DFT results

* dehydrated a-SiO2 (strained, exposed Si sites, 1.4 free OH nm⁻²), C atom (bonded to 3 H and N; one of 2 alike) of intact adsorbed SiMe3(NMe2), coverage 0.69 per nm²: r2SCAN on r2SCAN+rVV10 geometries (remark: one small patch, and a learned potential made the glass; the surface is metastable, as it has a lower form) Bader charge of C (ground state) 0.33 e, Bader charge of C (with the core hole, counting its charge) -0.78 e, adsorbate's gain of Bader electrons with the core hole (which overstates the charge transfer) 0.10, range of the initial-state C 1s shifts over the like atoms (highest less lowest) 0.16 eV
* clean C54-TiSi2(001), reaction MoO2Cl2 → MoO2Cl* + Cl* at a full inhibitor layer of trimethoxy(propyl)silane (bound by Si(nPr)(OMe)3 → SiC5H13O2* + CH3O*; 1.3 per nm²), less one molecule per cell,, 1.57 nm² cell, gas at 10 Pa: transition-state theory on optB88-vdW//r2SCAN+rVV10 (remark: not checked against measurements; an upper limit; other bonds change too; the inhibitors move aside, over an unknown barrier; the slab has a lower form; with estimated vibrations) log10 of the net rate per site in s⁻¹, ignoring competing reactions (250 °C) 4.2, log10 of the net rate per site in s⁻¹, ignoring competing reactions (400 °C) 4.2, log10 of the net rate per site in s⁻¹, ignoring competing reactions (550 °C) 4.1
* O vacancy in the vicinity of the a-InGaZnO4/a-SiO2 interface, 3.3 Å into the amorphous InGaZnO4 from interface 1: TASK (remark: one site in one model; the glass itself may hold the carrier; includes a wider rearrangement of the stack; a lower structure may be missing; the same calculation in HSE06 missed its lab check) transition level above valence band of amorphous InGaZnO4 (+2/0) 2.14 eV
* amorphous gallium-zinc oxide (1:5 Ga:Zn), Zn atom (bonded to 3 O and 1 H; to 4 O without the defect; 1.77 Å from the defect) at an O vacancy holding two H (charge 0; as two H on metals; the missing O was bonded to 2 Ga and 1 Zn; nearest metals Ga at 1.7 Å, Zn at 1.9 Å, Ga at 2.9 Å, Zn at 3.4 Å and Zn at 3.6 Å): DFT-r2SCAN (remark: such values missed their lab check; a learned potential made the glass; includes a lasting rearrangement of the glass) quadrupole coupling C_Q of ⁶⁷Zn 24.6 MHz, field-gradient asymmetry η 0.86
* Br⁻ production by DEA to gas-phase RhBr2 with RhBr as the neutral fragment: CCSD(T)//ωB97X-D3(BJ) (remark: not checked against measurements) thermochemical threshold energy at 0 K -0.69 eV
* ZrCl4 adsorbed on Si-terminated ZrSi2(021) (axes c < a < b): detailed balance with unit sticking on rev-vdW-DF2 (remark: this method missed its lab check on binding energies) log10 of the desorption rate constant in s⁻¹ (200 °C) 0.9, log10 of the desorption rate constant in s⁻¹ (300 °C) 3.8, log10 of the desorption rate constant in s⁻¹ (400 °C) 5.8
* elementary step HCOOH* + O* → HCOO* + OH* on W(110): RPBE//rev-vdW-DF2 activation barrier from the separately adsorbed reactants 0.47 eV
* the gas-phase dissociative ionization e⁻ + Mo(NtBu)2Cl → Mo(NtBu)2⁺ + Cl + 2 e⁻: ωB97M-V//ωB97X-D3(BJ) (remark: not checked against measurements) thermochemical threshold energy at 0 K 11.01 eV
* gaseous SnCl2(PMe3), name: dichloro(trimethylphosphine)tin: r2SCAN-D4//ωB97X-D3(BJ) (remark: not checked against measurements) vertical ionization energy 8.13 eV, adiabatic ionization energy 7.77 eV, adiabatic electron affinity 0.80 eV, anion vertical detachment energy 2.08 eV
* gaseous AlMe2(OPh), name: dimethyl(phenoxo)aluminium: ωB97M-V without VV10//ωB97X-D3(BJ) dipole moment 1.39 D
* bare MgO(100), reaction Mg* + 2 Htfac(g) → Mg vacancy holding 2 H + Mg(tfac)2(g) (tfac = trifluoroacetylacetonate) at a top Mg atom (originally bonded to 5 O), 1.41 nm² cell: r2SCAN+rVV10 (remark: this method missed its lab check on which materials etch) overall reaction energy per atom removed -0.21 eV
* O-site vacancy in amorphous quaternary In–Ga–Zn–O, In:Ga:Zn = 2:3:1, mean over 4 sites with 2 In + 1 Ga + 1 Zn around the O site: DFT-HSE06 (remark: a learned potential made the glass; probably too shallow; leaves out levels buried in the valence band; some of its traps are shallow in r2SCAN, and may ionise in a larger cell) filled Kohn-Sham defect level relative to the conduction band minimum (charge 0) -1.27 eV